First-principles data

the titanium niobium iodide TiNbI6 (space group C2/m, No. 12) was studied in r2SCAN+D3(BJ), where its mean density of states in a window of roughly ±0.4 eV centred on E_F equals 0.919 states/eV per atom, its spin polarization near the Fermi level equals 34.99 % and its highest spin magnetic moment among all atomic sites equals 0.878 μ_B. Hf2WGa3 (space group R-3m) was studied in DFT (LDA), where its calculated bandgap energy equals 0.00 eV. IrAu2Zn5 intermetallic (space group I4/mmm, No. 139) was studied in DFT (r2SCAN), where its mean density of states in a window of roughly ±0.2 eV centred on E_F equals 0.248 states/eV per atom. Within DFT (LDA), the (101) surface of Sc2Cu2Bi (space group P4/mbm) (10.0 Å film) (remark: doubtful: it includes the strain energy of another functional's geometry) is found to have a surface energy of 1.55 J m-2. Within hybrid DFT (HSE06), PbRa2TeO6 (space group Fm-3m, No. 225) is found to have a heat of formation of -1.85 eV/atom. A neutral native platinum interstitial (Pt_i) in platinum silver telluride Pt2AgTe3 (space group P-3m1, No. 164) (36-atom host supercell) was studied in DFT (r2SCAN) (remark: doubtful: the average over energy may be far from the value at the Fermi level itself, and can even change the other way), where its mean density of states in a window of roughly ±0.4 eV centred on E_F equals 0.272 states/eV per atom. A neutral vacancy on the gallium sublattice (VGa) in iron cobalt gallium silicide FeCoGaSi (space group F-43m, No. 216) (32-atom cell, chemical potentials of the pure elements) was studied in MS1 (remark: doubtful: it includes the strain energy of another functional's geometry), where its E_f equals 0.38 eV. The (1 0 1) facet of La5In3 intermetallic (space group I4/mcm, No. 140) (11.0 Å thin film) was studied in DFT-PBEsol, where its work function equals 3.21 eV. Within hybrid DFT (HSE06), the (11-20) facet of magnesium copper arsenide MgCuAs (space group P3m1, No. 156) (6.2 Å thin film) is found to have a CBM depth below vacuum of 4.38 eV. The (11-20) facet of francium zinc arsenide FrZnAs (space group P-6m2, No. 187) (4.2 Å thin film) was studied in PET-MAD-S 1.6 (machine-learned potential), where its surface energy equals 0.31 J m-2. A neutral vacancy on the arsenic sublattice (VAs) (5-fold site) in Cu4Ca2GeAs3 (space group P-4m2, No. 115) (30-atom host supercell) was studied in SCAN+rVV10, where its mean density of states in a window of roughly ±0.4 eV centred on E_F equals 0.298 states/eV per atom. An ultrathin sheet of manganese platinum sulfide Mn3PtS8 (space group R-3m, No. 166) (2-layer-thick film) was studied in hybrid DFT (HSE06), where its highest spin magnetic moment among all atomic sites equals 3.474 μ_B. Within HSEsol, the (11-20) facet of KLi2AcBi2 intermetallic (space group P-3m1, No. 164) (9.8 Å thin film) is found to have an ionisation energy of 3.72 eV. Within HISS, the (1 0 1) facet of ScPd5Zn4 intermetallic (space group P4/mmm, No. 123) (9.3 Å thin film) (remark: doubtful: it includes the strain energy of another functional's geometry) is found to have a surface energy of 1.55 J m-2. The (101) surface of Ti4GeSi (space group P4/mcc) (5.8 Å film) was studied in DFT-PBEsol, where its work function equals 3.68 eV. Within DFT (r2SCAN), the (0 1 0) facet of LaPdCuSn2 intermetallic (space group P2_1/m, No. 11) (8.9 Å thin film) is found to have a mean density of states in a window of roughly ±0.2 eV centred on E_F of 0.597 states/eV per atom. Within r2SCAN+rVV10, the (10-10) surface of FeAl6Ge2 (space group P-62m) (5.8 Å film) is found to have a mean density of states in a window of roughly ±0.2 eV centred on E_F of 0.324 states/eV per atom. Within hybrid DFT (HSE06), TaAu5 intermetallic (space group Amm2, No. 38) is found to have a mean density of states in a window of roughly ±0.2 eV centred on E_F of 0.361 states/eV per atom. Sr2CaPt7Al2 intermetallic (space group R-3m, No. 166) was studied in PET-OMAD-S (machine-learned potential), where its G_Hill equals 54.15 GPa, its E_VRH equals 142.2 GPa, its C11 equals 202.4 GPa, its C12 equals 88.41 GPa, its C13 equals 85.03 GPa and its C33 equals 218.7 GPa. CoRu3GeSi3 (space group R3) was studied in DFT-PBEsol, where its magnetic moment per atom equals 0.09 μB per atom. Within BEEF-vdW, Mg2BaP2O8 (10-11) (space group P-3, No. 147) (12.0 Å thin film) is found to have a CBM depth below vacuum of 2.37 eV. Within optB88-vdW, a neutral vacancy on the gallium sublattice (VGa) (5-fold site) in barium zinc gallium silicide Ba2Zn4Ga3Si (space group P-4m2, No. 115) (30-atom cell, chemical potentials of the pure elements) (remark: doubtful: it includes the strain energy of another functional's geometry) is found to have an E_f of 1.60 eV. Within GW (G0W0 from r2SCAN), GaIn2TeSe2 (space group Cm, No. 8) is found to have a calculated minimum vertical band gap of 1.472 eV. Within DFT-PBEsol, AlGaPAs (space group Cm, No. 8) is found to have an average volume per atom of 21.5 Å³ per atom.